First-principles data

When hexagonal La2Cu3Si in P63/mmc, no. 194 is calculated with PET-MAD-S 1.6 (machine-learned potential), the mean atomic volume is 18.1 Å³ per atom.
We ran PET-MAD-S 1.6 (machine-learned potential) on tetragonal SrInN in P4/nmm, no. 129 and found that its mean atomic volume is 20.9 Å³ per atom.
When trigonal Ca2Ni3CuSi2 in P3m1, no. 156 is calculated with PET-OMat-S (machine-learned potential), the mean atomic volume is 17.2 Å³ per atom.
We ran SevenNet-0 (machine-learned potential) on BaCuAgO2 in C2/c and found that its mean atomic volume is 18.4 Å³ per atom.
When monoclinic Ni2PtAuBi6 in Pm, no. 6 is calculated with r2SCAN meta-GGA, the mean atomic volume is 24.1 Å³ per atom.
When Cd4HgTe2Se3 in Cm is calculated with DFT (PBEsol), the mean atomic volume is 30.7 Å³ per atom.
When monoclinic Mg2Cd3S2Se3 in Cm, no. 8 is calculated with MACE-MPA-0+D3(BJ) (machine-learned potential), the mean atomic volume is 26.2 Å³ per atom.
We ran PET-MAD-S 1.6 (machine-learned potential) on hexagonal Ti4SbN2S in P-6m2, no. 187 and found that its mean atomic volume is 13.4 Å³ per atom.
When rhombohedral W4Cr9 in R-3m, no. 166 is calculated with HSEsol, the mean atomic volume is 12.4 Å³ per atom.
When monoclinic LaH2Cl in C2/m, no. 12 is calculated with r2SCAN+D3(BJ), the mean atomic volume is 17.2 Å³ per atom.
We ran r2SCAN+D3(BJ) on monoclinic TiPtS3Se in Cm, no. 8 and found that its mean atomic volume is 19.7 Å³ per atom.
We ran DFT (PBEsol) on orthorhombic HgZn2SSe2 in Imm2, no. 44 and found that its mean atomic volume is 23.2 Å³ per atom.
When monoclinic Cd5STe3Se in Pm, no. 6 is calculated with PET-OMat-S (machine-learned potential), the mean atomic volume is 32.9 Å³ per atom.
When orthorhombic CaY2Au2ZnIn3 in Imm2, no. 44 is calculated with N12, the mean atomic volume is 22.3 Å³ per atom.
When rhombohedral TlO3Cl in R3m, no. 160 is calculated with HSE06 hybrid DFT (remark: doubtful: it relaxed to a cell whose proportions differ from the given one's by over 8%), the mean atomic volume is 19.2 Å³ per atom.
When orthorhombic Ti2Rh4NiPd in Cmmm, no. 65 is calculated with r2SCAN meta-GGA, the mean atomic volume is 13.7 Å³ per atom.